{"formula": "diffusion of the Mo vacancy along the coincidence interface of tetragonal MoSi2(110) with N-terminated wurtzite AlN(000-1)", "case": "surface cell ratio 4:9, misorientation 0.1°, ε1 = -2.8% and ε2 = -3.1% in AlN", "xc": "RPBE", "remark": "the same calculation in r2SCAN missed its lab check; an idealized interface", "[-111] migration barrier [eV]": 2.66, "in-plane diffusion barrier normal to [-111] [eV]": 2.66, "lowest activation energy for migration along the boundary minus that in the bulk [eV]": -2.67, "migration barrier in the easiest direction minus the bulk's, plus the segregation energy [eV]": -4.98}
{"formula": "C54 TiSi2", "sg": "Fddd", "case": "vacancy-assisted diffusion of substitutional vanadium on Ti sites, path: the lowest for long-range travel along one line", "xc": "DFT (PBEsol)", "remark": "not checked against measurements", "diffusion energy barrier [eV]": 4.40}
{"formula": "diffusion of the Ni vacancy along the (011) twin boundary in MnP-type NiSi", "xc": "r2SCAN meta-GGA", "remark": "not checked against measurements", "[100] migration barrier [eV]": 2.01, "[01-1] migration barrier [eV]": 1.88, "lowest activation energy for migration along the boundary minus that in the bulk [eV]": -0.24, "migration barrier in the easiest direction minus the bulk's, plus the segregation energy [eV]": -0.48}
{"formula": "fcc Ir", "sg": "Fm-3m", "case": "F_i migration, path: the lowest for long-range travel", "xc": "RPBE", "diffusion energy barrier [eV]": 1.25}
{"formula": "CoSi2", "sg": "Fm-3m", "case": "Na_i migration", "xc": "optB86b-vdW on r2SCAN geometries", "remark": "not checked against measurements", "migration energy for three-dimensional diffusion [eV]": 2.29, "solution energy at the highest saddle point, relative to bulk Na [eV]": 5.14}
{"formula": "RuTi", "sg": "Pm-3m", "case": "Co migration by the vacancy mechanism, on Ru's site, paired with a vacancy of Ru", "xc": "r2SCAN meta-GGA", "remark": "not checked against measurements; an upper bound; activation energies built on it missed their lab check", "migration energy for three-dimensional diffusion [eV]": 4.17, "highest transition-state energy among the impurity hops, referenced to the ground-state impurity–vacancy complex [eV]": 3.27}
{"formula": "diamond-cubic Ge", "sg": "Fd-3m", "case": "Mg_i migration, path: the lowest for long-range travel, charge +2", "xc": "r2SCAN meta-GGA", "diffusion energy barrier [eV]": 0.78}
{"formula": "monoclinic HfO2", "sg": "P21/c", "case": "Mg migration by the interstitial mechanism, path: the lowest for long-range travel within one plane, charge +2", "xc": "DFT (PBEsol)", "remark": "not checked against measurements", "diffusion energy barrier [eV]": 2.61}
{"formula": "A-type La2O3", "case": "F_i migration, path: the lowest for long-range travel within one plane, charge -1", "xc": "HSE06 hybrid DFT", "remark": "not checked against measurements", "diffusion energy barrier [eV]": 0.99, "pressure derivative of the migration barrier, dE_m/dP [Å^3]": 21.0, "slope of migration energy vs. tensile biaxial strain in the (001) plane [meV/%]": 72, "smallest signed change in migration barrier per unit tensile strain over all orientations, uniaxial stress along [100] [meV/%]": -8, "max. dE_m/dε over orientations (uniaxial stress ∥ [100], tensile ε > 0) [meV/%]": 53}
{"formula": "diffusion of the As interstitial or interstitialcy along the Σ13 (510)[001] symmetric tilt grain boundary in diamond-cubic Si", "case": "q = 0", "xc": "r2SCAN meta-GGA", "remark": "not checked against measurements", "[001] migration barrier [eV]": 1.28, "[1-50] migration barrier [eV]": 1.47, "lowest activation energy for migration along the boundary minus that in the bulk [eV]": 1.12, "migration barrier in the easiest direction minus the bulk's, plus the segregation energy [eV]": -1.12}
{"formula": "4H-SiC", "case": "H_i migration, path: the lowest for long-range travel within one plane, charge -1", "xc": "r2SCAN meta-GGA", "remark": "not checked against measurements", "diffusion energy barrier [eV]": 2.47}
{"formula": "rhombohedral LaAlO3", "sg": "R-3c", "case": "N migration by the interstitial mechanism, path: the lowest for long-range travel, charge -1", "xc": "DFT (PBEsol)", "remark": "not checked against measurements", "diffusion energy barrier [eV]": 1.21}
{"formula": "diffusion of the O vacancy along the (10-14) twin boundary in corundum Al2O3", "case": "charge +2", "xc": "HSE06 hybrid DFT", "remark": "not checked against measurements; no finite-size charge correction; the two grains differ in potential", "[-12-10] migration barrier [eV]": 1.01, "[-2021] migration barrier [eV]": 0.87, "lowest activation energy for migration along the boundary minus that in the bulk [eV]": -0.99}
{"formula": "Al2Y", "sg": "Fd-3m", "case": "missing Al atom", "xc": "DFT (PBEsol)", "remark": "the same calculation in r2SCAN missed its lab check on diffusion in compounds", "diffusion energy barrier [eV]": 0.81, "sum of defect formation energy and migration barrier, stoichiometric crystal at 300 °C [eV]": 2.47}
{"formula": "ZrN", "sg": "Fm-3m", "case": "Ni migration by the interstitial mechanism", "xc": "PBEsol on r2SCAN geometries", "remark": "not checked against measurements", "migration energy for three-dimensional diffusion [eV]": 0.56, "solution energy at the highest saddle point, relative to bulk Ni [eV]": 6.31}
{"formula": "diffusion of the pair of substitutional S and a vacancy on Al sites in bulk L12 Al3Sc", "xc": "r2SCAN meta-GGA", "remark": "not checked against measurements", "energy barrier for migration [eV]": 1.40}